Calculated properties

r²SCAN+rVV10 with HSE06 band edges predicts that the point defect V_Se in GeAsSe (space group C2/m) (under the most favorable growth conditions for the defect) has a formation energy in the 0 charge state with the Fermi level at the valence band maximum of 1.04 eV, a formation energy in the -1 charge state with the Fermi level at the valence band maximum of 2.02 eV and a formation energy in the -2 charge state with the Fermi level at the valence band maximum of 3.27 eV.
r²SCAN with HSE06 band edges gives the point defect Mgᵢ in bixbyite Dy₂O₃ (under the most favorable growth conditions for the defect) a formation energy in the +2 charge state with the Fermi level at the valence band maximum of -5.65 eV.
r²SCAN with HSE06 band edges gives the point defect V_O in SrCa₅O₆ (space group C2/m) (Wyckoff position 8j (0.24, 0.33, 0.75), chemical potential limit giving the lowest defect formation energy) (remark: further charges may be stable) a formation energy in the +2 charge state with the Fermi level at the valence band maximum of -4.97 eV, a formation energy in the +1 charge state with the Fermi level at the valence band maximum of -2.71 eV and a formation energy in the 0 charge state with the Fermi level at the valence band maximum of 1.27 eV.
r²SCAN+rVV10 with HSE06 band edges gives the point defect F_Se in YPSe₃S (space group P1̄) (Wyckoff position 2i (0.08, 0.04, 0.73), at the chemical potential limit that most favours the defect) a formation energy in the +1 charge state with the Fermi level at the valence band maximum of 0.51 eV, a formation energy in the 0 charge state with the Fermi level at the valence band maximum of 1.32 eV and a formation energy in the -1 charge state with the Fermi level at the valence band maximum of 2.52 eV.
r²SCAN+rVV10 with HSE06 band edges predicts that the point defect F_Se in Cs₂CdSn₃Se₈ (space group P2₁2₁2₁) (4a position (0.24, 0.63, 0.16), optimal growth conditions for forming this defect) (remark: further charges may be stable) has a formation energy in the +1 charge state with the Fermi level at the valence band maximum of -0.14 eV and a formation energy in the -1 charge state with the Fermi level at the valence band maximum of 2.88 eV.
r²SCAN with HSE06 band edges predicts that the point defect In_Cd in CdGeN₂ (space group I4̄2d) (chemical potential limit: equilibrium with host decomposition phases) has a formation energy in the +1 charge state with the Fermi level at the valence band maximum of -2.08 eV and a formation energy in the 0 charge state with the Fermi level at the valence band maximum of -0.07 eV.
r²SCAN with HSE06 band edges predicts that the point defect Srᵢ in Sr₂(CN₂)Cl₂ (space group C2/m) (under the most favorable growth conditions for the defect) (remark: further charges may be stable) has a formation energy in the +2 charge state with the Fermi level at the valence band maximum of -4.93 eV, a formation energy in the +1 charge state with the Fermi level at the valence band maximum of -0.88 eV and a formation energy in the 0 charge state with the Fermi level at the valence band maximum of 2.92 eV.
r²SCAN with HSE06 band edges predicts that Sm on Ge's site in Be2GeSiP4 (space group I-4) (in the growth that favours it most) has a formation energy in the 0 charge state with the Fermi level at the valence band maximum of 3.92 eV and a formation energy in the -1 charge state with the Fermi level at the valence band maximum of 4.16 eV.